[HISS] O_i near the SiO2/Si0.75Ge0.25(001) interface, Si0.75Ge0.25 strained to Si, on the amorphous SiO2 side of interface 1 at 1.9 Å, 1 Ge + 2 Si neighbours in the +1 state and 2 Si in the -2 state (remark: one site in one model; shallow levels aren't counted): stable charge across the gap of Si0.75Ge0.25 = 0.00 e
[rev-vdW-DF2] dissociation of adsorbed CO into C and O adatoms on the Al-terminated Ni2Al3(10-11) surface (remark: this method missed its lab check): activation barrier from the adsorbed reactant = 0.53 eV, energy of the transition state relative to the gas-phase reactant = -0.87 eV
[ωB97M-V/SMD//B3LYP-D4] reaction of H3PO4 with SiF3–N(CH3)2 (model compound for SiCN) that cleaves the Si–N linkage in aqueous solution, 3 extra explicit H2O, [etchant] = 1 M, associative pathway (remark: this method missed its lab check; another path, with a much lower barrier, may be taken instead; rough, as its top isn't a saddle; ωB97M-V's Si-N barriers are far below those from measured etch rates): gas-phase electronic part of the Gibbs energy barrier at 25 °C = 97.9 kJ/mol, continuum solvation part of the Gibbs energy barrier at 25 °C = -10.4 kJ/mol, zero-point part of the Gibbs energy barrier at 25 °C = -13.2 kJ/mol, thermal enthalpy part of the Gibbs energy barrier at 25 °C = 3.5 kJ/mol, entropic (-TΔS) part of the Gibbs energy barrier at 25 °C = -10.5 kJ/mol
[DD-r2SCAN] wurtzite aluminum nitride, sulfur substituting for nitrogen paired with sulfur substituting for nitrogen, most stable geometry for each charge state (remark: its two charges lie on unlike sites or axes; not checked against measurements): transition level above valence band (0/-1) = 6.03 eV, pressure coefficient of the transition level's height above the valence band (0/-1) = 21 meV/GPa, pressure coefficient of the transition level's depth below the conduction band (0/-1) = 23 meV/GPa
[rev-vdW-DF2] SiH3CH3 adsorbed on Si-terminated Mo3Si(110) precovered with 5.9 I per nm², 1.35 nm² cell (remark: this method missed its lab check on clean surfaces): adsorption energy (negative if bound) = -0.22 eV
[PBEsol] α-cristobalite SiO2(101) with 4.9 single silanols per nm², band of the symmetric Si-C stretch of CH3 bonded to Si (mixed with the symmetric Si-O stretch of O bonded to two Si; one mode per cell) at the reacting site before the step O-SiMe3* + SiH2(NEt2)2 → O-SiH2(NEt2)* + SiMe3(NEt2) (earlier: SiMe3(NMe2) binds at O-H and loses NMe2 as HNMe2), 1.6 nm² cell (remark: not checked against measurements; less sure, as it couples to atoms that were held; rough, from few k-points): infrared intensity (per cell, summed over both in-plane directions) = 1.1 km/mol
[r2SCAN+rVV10] organosilicate glass (SiCOH) with 25% of its bridges as Si-CH2-Si (Si32C16O48H32 model), reaction Si-C + HBr → Si-Br + H-C of one molecule with one Si-C bond, attack on Si bonded to 2 O and 2 C, cleaving one 1.87 Å bond to C that carries 2 H and 2 Si, at 103°, 114° and 116° to that bond, site chosen for low product energy (remark: not checked against measurements; the glass is a bond-switching model): energy of the molecule beside the bond before it reacts (relative to the free gas and the empty glass) = -0.40 eV
[rev-vdW-DF2] the reaction CH3CH2I* → C2H5* + I* on Rh(111) precovered with 1.3 hfac per nm², 1.57 nm² cell, hfac: hexafluoroacetylacetonate (remark: further bonds break past the saddle): C-I distance in the transition state (breaking bond) = 2.83 Å, magnitude of the transition state's imaginary frequency (rigid slab) = 87 cm-1, net Bader charge on the adsorbate in the transition state = 0.29 e, zero-point correction to the forward barrier = -0.11 eV